Simulation summary

HgNO2 in P21/c, no. 14 by r2SCAN+D4 -> cell volume per atom 16.6 A^3/atom